Calculated properties

HF₂⁻-mediated Si–N bond scission in the SiCN model cluster Si(OH)₃-N(CH₃)SiH₃ in water, with 3 extra explicit water molecules and 1 M etchant, via an associative route by ωB97M-V/SMD//B3LYP-D4 (remark: this method missed its lab check; ωB97M-V's Si-N barriers are far below those from measured etch rates) → gas-phase electronic part of the Gibbs energy barrier at 25 °C -35.6 kJ/mol, continuum solvation part of the Gibbs energy barrier at 25 °C 7.5 kJ/mol, zero-point part of the Gibbs energy barrier at 25 °C 20.8 kJ/mol, thermal enthalpy part of the Gibbs energy barrier at 25 °C -3.8 kJ/mol, entropic (-TΔS) part of the Gibbs energy barrier at 25 °C 62.0 kJ/mol
wurtzite GaN, Ca_Ga–V_Ga, total magnetic moment 1 μB for q = -1 and 2 μB for q = -2, metastable configuration at q = -2 by HISS (remark: one charge is never the lowest (negative U); the pair isn't bound at some charges; from an extrapolated curve; such barriers missed their lab check, and real ones can be far lower) → classical capture barrier from the configuration-coordinate curves (hole capture at charge -2) 1.85 eV
wurtzite BeO [P63mc], vacancy of O, net spin 0 μB at charge +2 and 1 μB at charge +1 by HISS (remark: such values missed their lab check) → relaxation energy (charge +2, from the geometry of charge +1) 2.12 eV, Huang Rhys factor (charge +2, from the geometry of charge +1) 31, effective phonon energy (charge +2, along the +2/+1 configuration coordinate) 63 meV, relaxation energy (charge +1, from the geometry of charge +2) 2.09 eV, Huang Rhys factor (charge +1, from the geometry of charge +2) 26, effective phonon energy (charge +1, along the +2/+1 configuration coordinate) 73 meV
aqueous conversion of [Sr(C4H4O6)(H2O)6] (square antiprismatic, singlet, ligand bound by 2 carboxyl O, protonated at alcohol O ×2) to [Sr(C4H4O6)(H2O)5] (square antiprismatic, singlet, ligand bound by 2 alcohol OH and 1 carboxyl O, protonated at coordinated alcohol O ×2), balanced by liquid water; ligand, in any protonation state: L-tartrate by ωB97M-V/SMD//B3LYP-D4 with 12 explicit outer waters and a learned potential's vibrations (remark: not checked against measurements; unsure by about 10 kJ/mol) → standard Gibbs energy change at 25 °C 9.0 kJ/mol
germanium monovacancy near the interface of HfO₂ with the (001) face of germanium, HfO₂ on the upper Ge(001) face, interface 1, 4.7 Å into the Ge, site with 4 Ge bonds, EF = E_VBM(Ge), μ from Ge by r2SCAN meta-GGA (remark: one site in one model; not converged with the cell's size; not checked against measurements) → formation energy (charge -1) 2.64 eV, formation energy (charge -2) 2.66 eV, formation energy (charge -4) 4.08 eV
RuTi intermetallic [Pm-3m, cubic], cadmium diffusion by exchange with a vacancy, on the Ti sublattice, in a pair with one Ti vacancy by r2SCAN meta-GGA → Bader charge of Cd (in the lowest state) 0.05 e, magnetic moment of Cd (in the lowest state) 0 μB, relaxation volume (in the lowest state) -2.7 Å³, shortest Cd-Ru distance (in the lowest state) 2.74 Å, shortest Cd-Ti distance (in the lowest state) 3.01 Å
hafnium zirconium oxide HfZrO₄ [Pc, monoclinic], V_O–V_Zr, O position, neighbour shell 1 Hf + 2 Zr averaging 2.11 Å, spin moment 1 μB at q = -1, 0 μB at q = -2 by DD-r²SCAN (remark: one charge is never the lowest (negative U); the carrier changes its orbital on the way; the host also self-traps holes; from an extrapolated curve; such barriers missed their lab check, and real ones can be far lower) → classical capture barrier from the configuration-coordinate curves (hole capture at charge -2) 0.03 eV
bilayer of MoSiGeN4 (N-Si-N-Mo-N-Ge-N from the bottom) sliding from AbBcBbA BcCaCcB to AbBcBbA CaAbAaC stacking, stacking notation starts at the bottom, capitals mark anions by DFT-LDA (remark: not checked against measurements; the LDA lacks long-range dispersion) → interlayer binding energy (in AbBcBbA CaAbAaC stacking) 9.98 meV/Å²